tetragonal W5NbRh2 in No. 115 by DFT-PBEsol -> C33 544.3 GPa, C44 82.34 GPa, ν_VRH 0.320, polycrystalline longitudinal sound velocity 5.288 km/s, shear sound speed (polycrystalline) 2.722 km/s, Debye temperature from elastic constants 364.3 K
rhombohedral ordered GaP0.2Sb0.8 in No. 160 by DFT-PBEsol -> C33 114.8 GPa, C44 29.63 GPa, ν_VRH 0.257, empirically estimated Vickers hardness 4.892 GPa, polycrystalline longitudinal sound velocity 4.292 km/s, shear sound speed (polycrystalline) 2.456 km/s
tetragonal ordered Hf1.5Ti0.5Pd in No. 99 by HSE12s -> C33 152.7 GPa, C44 66.58 GPa, ν_VRH 0.341, polycrystalline longitudinal sound velocity 4.208 km/s, shear sound speed (polycrystalline) 2.068 km/s, Debye temperature from elastic constants 260.7 K
Pd2PtAl3 in P4/mmm by DFT-PBEsol -> C33 219.3 GPa, C44 89.77 GPa, direction-averaged Drude plasma frequency 7.267 eV, in-plane Drude plasma frequency 7.531 eV, bare c-axis plasma frequency ω_p,c 6.707 eV, bulk resistivity × MFP, directional mean 9.199 10⁻¹⁶ Ω m²
tetragonal Sr2Sc in No. 139 by DFT-PBEsol -> C33 19.45 GPa, C44 18.59 GPa, bulk resistivity × MFP, directional mean 29.06 10⁻¹⁶ Ω m², ρλ perpendicular to the c-axis 23.39 10⁻¹⁶ Ω m², ρλ along the c-axis 56.35 10⁻¹⁶ Ω m², ν_VRH 0.259
LaZn2Al2 in P4/mmm by DFT-PBEsol -> C33 149.9 GPa, C44 77.12 GPa, direction-averaged Drude plasma frequency 4.359 eV, in-plane Drude plasma frequency 4.602 eV, bare c-axis plasma frequency ω_p,c 3.827 eV, bulk resistivity × MFP, directional mean 18.98 10⁻¹⁶ Ω m²
trigonal MgCeCo2P2 in No. 164 by DFT-PBEsol -> C33 234.0 GPa, C44 91.24 GPa, ν_VRH 0.259, polycrystalline longitudinal sound velocity 6.139 km/s, shear sound speed (polycrystalline) 3.501 km/s, Debye temperature from elastic constants 474.9 K
MgScAu2Si2 in P-6m2 by DFT-PBEsol -> C33 146.8 GPa, C44 56.12 GPa, ν_VRH 0.279, polycrystalline longitudinal sound velocity 4.799 km/s, shear sound speed (polycrystalline) 2.658 km/s, Debye temperature from elastic constants 341.7 K
rhombohedral ZrTi2RuN4 in No. 160 by DFT-PBEsol -> C33 328.8 GPa, C44 177.8 GPa, ν_VRH 0.277, polycrystalline longitudinal sound velocity 8.190 km/s, shear sound speed (polycrystalline) 4.546 km/s, Debye temperature from elastic constants 699.7 K
hexagonal TiTaAlN in No. 187 by DFT-PBEsol -> C33 338.1 GPa, C44 141.9 GPa, ν_VRH 0.245, polycrystalline longitudinal sound velocity 6.401 km/s, shear sound speed (polycrystalline) 3.721 km/s, Debye temperature from elastic constants 519.0 K
rhombohedral Mo3N2 in No. 166 by DFT-PBEsol -> C33 697.7 GPa, C44 141.9 GPa, ν_VRH 0.300, polycrystalline longitudinal sound velocity 7.674 km/s, shear sound speed (polycrystalline) 4.102 km/s, Debye temperature from elastic constants 613.2 K
Sc2N in P63mc by DFT-PBEsol -> C33 193.0 GPa, C44 28.06 GPa, ν_VRH 0.276, polycrystalline longitudinal sound velocity 6.968 km/s, shear sound speed (polycrystalline) 3.876 km/s, Debye temperature from elastic constants 513.7 K
InB2AsSb2 in P3m1 by BEEF-vdW -> C33 29.21 GPa, C44 0.57 GPa, ν_VRH 0.353
hexagonal Zr4InB2S in No. 187 by DFT-PBEsol -> C33 218.4 GPa, C44 76.99 GPa, ν_VRH 0.241, polycrystalline longitudinal sound velocity 5.972 km/s, shear sound speed (polycrystalline) 3.487 km/s, Debye temperature from elastic constants 442.7 K
rhombohedral Ta3Sb2 in No. 166 by DFT-PBEsol -> C33 222.3 GPa, C44 32.89 GPa, ν_VRH 0.354, polycrystalline longitudinal sound velocity 4.012 km/s, shear sound speed (polycrystalline) 1.908 km/s, Debye temperature from elastic constants 232.6 K
tetragonal ZrZnBi in No. 139 by DFT-PBEsol -> C33 146.5 GPa, C44 38.57 GPa, ν_VRH 0.276, polycrystalline longitudinal sound velocity 3.703 km/s, shear sound speed (polycrystalline) 2.059 km/s, Debye temperature from elastic constants 243.7 K
tetragonal NaCd2GaO4 in No. 121 by WC (remark: doubtful: it relaxed to a cell whose proportions differ from the given one's by over 8%) -> C33 61.22 GPa, C44 39.55 GPa, ν_VRH 0.372, polycrystalline longitudinal sound velocity 4.157 km/s, shear sound speed (polycrystalline) 1.877 km/s, Debye temperature from elastic constants 258.3 K
hexagonal VIrNi in No. 194 by DFT-PBEsol -> C33 588.3 GPa, C44 85.77 GPa, ν_VRH 0.317, polycrystalline longitudinal sound velocity 5.749 km/s, shear sound speed (polycrystalline) 2.974 km/s, Debye temperature from elastic constants 428.6 K
CaPdRhGe2 in I-4m2 by DFT-PBEsol -> C33 167.5 GPa, C44 50.85 GPa, direction-averaged Drude plasma frequency 4.145 eV, in-plane Drude plasma frequency 3.957 eV, bare c-axis plasma frequency ω_p,c 4.498 eV, bulk resistivity × MFP, directional mean 14.14 10⁻¹⁶ Ω m²
tetragonal Cu2CoBr4 in No. 121 by DFT-PBEsol -> C33 34.07 GPa, C44 17.54 GPa, max. atomic spin moment m_s 2.244 μ_B, ν_VRH 0.296, polycrystalline longitudinal sound velocity 2.847 km/s, shear sound speed (polycrystalline) 1.534 km/s
hexagonal ScAg5 in No. 189 by DFT-PBEsol -> C33 185.1 GPa, C44 27.30 GPa, direction-averaged Drude plasma frequency 5.064 eV, in-plane Drude plasma frequency 4.572 eV, bare c-axis plasma frequency ω_p,c 5.928 eV, bulk resistivity × MFP, directional mean 12.68 10⁻¹⁶ Ω m²
trigonal HfSnSe3Te in No. 156 by r²SCAN+D3(BJ) -> C33 31.54 GPa, C44 9.30 GPa, ν_VRH 0.240
tetragonal LaAu4In2 in No. 139 by DFT-PBEsol -> C33 168.8 GPa, C44 22.29 GPa, ν_VRH 0.365, polycrystalline longitudinal sound velocity 3.386 km/s, shear sound speed (polycrystalline) 1.560 km/s, Debye temperature from elastic constants 191.0 K
Pb5SSe2Te2 in R3m by DFT-PBEsol -> C33 71.60 GPa, C44 47.04 GPa, ν_VRH 0.260, polycrystalline longitudinal sound velocity 3.289 km/s, shear sound speed (polycrystalline) 1.872 km/s, Debye temperature from elastic constants 200.0 K
CuCo2Al3 in P4/mmm by hybrid DFT (HSE06) -> C33 205.2 GPa, C44 138.4 GPa, ν_VRH 0.234, polycrystalline longitudinal sound velocity 7.060 km/s, shear sound speed (polycrystalline) 4.163 km/s, Debye temperature from elastic constants 603.5 K
tetragonal AuCu2PS4 in No. 121 by DFT-PBEsol -> C33 109.0 GPa, C44 6.02 GPa, ν_VRH 0.422
tetragonal Ir5Pt in No. 123 by DFT-PBEsol -> C33 571.9 GPa, C44 221.5 GPa, direction-averaged Drude plasma frequency 8.547 eV, in-plane Drude plasma frequency 8.911 eV, bare c-axis plasma frequency ω_p,c 7.767 eV, bulk resistivity × MFP, directional mean 4.391 10⁻¹⁶ Ω m²
rhombohedral Cd3ZnSTe3 in No. 160 by DFT-PBEsol -> C33 80.74 GPa, C44 14.17 GPa, ν_VRH 0.340, polycrystalline longitudinal sound velocity 3.487 km/s, shear sound speed (polycrystalline) 1.716 km/s, Debye temperature from elastic constants 184.5 K
tetragonal HfTaInAl in No. 99 by DFT-PBEsol -> C33 204.3 GPa, C44 88.98 GPa, direction-averaged Drude plasma frequency 4.363 eV, in-plane Drude plasma frequency 4.649 eV, bulk resistivity × MFP, directional mean 15.46 10⁻¹⁶ Ω m², ρλ perpendicular to the c-axis 13.21 10⁻¹⁶ Ω m²
trigonal SrLaAg2P2 in No. 164 by hybrid DFT (HSE06) -> C33 90.72 GPa, C44 35.23 GPa, ν_VRH 0.263, polycrystalline longitudinal sound velocity 4.526 km/s, shear sound speed (polycrystalline) 2.567 km/s, Debye temperature from elastic constants 299.0 K
tetragonal YCuAl5 in No. 123 by DFT-PBEsol -> C33 164.3 GPa, C44 33.42 GPa, ν_VRH 0.264, polycrystalline longitudinal sound velocity 6.186 km/s, shear sound speed (polycrystalline) 3.505 km/s, Debye temperature from elastic constants 446.9 K
trigonal GaInAsBi in No. 156 by DFT-PBEsol -> C33 85.60 GPa, C44 18.19 GPa, ν_VRH 0.307, polycrystalline longitudinal sound velocity 3.398 km/s, shear sound speed (polycrystalline) 1.794 km/s, Debye temperature from elastic constants 192.4 K